Simulation summary

r²SCAN gives the Tm/CdS(000-1) interface an interface energy of -4.40 J/m².
r²SCAN predicts that the Ni3Si/AlGaN2(0001) interface has an interface energy of 1.71 J/m².
r²SCAN gives the Ti/AlGaN2(000-1) interface an interface energy of -2.35 J/m².
r²SCAN gives the TiZn2/AlAs(001) interface an interface energy of 0.87 J/m².
r²SCAN gives the RuO2/c-BN(110) interface an interface energy of -0.88 J/m².
r²SCAN predicts that the Mo2B/Si(001) interface has an interface energy of 1.26 J/m².
r²SCAN gives the AuGa2/Si(001) interface an interface energy of 0.87 J/m².
r²SCAN predicts that La2Ni3 on GaAs(110) has an interface energy of -1.62 J/m².
r²SCAN gives the RhSi/AlAs(110) interface an interface energy of 1.23 J/m².
r²SCAN gives the MgLa/InAs(110) interface an interface energy of -2.21 J/m².
r²SCAN gives Rh2Si on ZnS(110) an interface energy of 1.32 J/m².
r²SCAN gives the Y2C/GaN(0001) interface an interface energy of -1.38 J/m².
r²SCAN gives the Pt7Cu/AlN(000-1) interface an interface energy of 1.55 J/m².
r²SCAN gives the Y5Si3/Si(111) interface, with La segregated at the interface an interface energy of -0.01 J/m².
r²SCAN gives the Ta/BeTe(110) interface an interface energy of 0.61 J/m².
r²SCAN gives the AuGa/Ge(111) interface an interface energy of 0.57 J/m².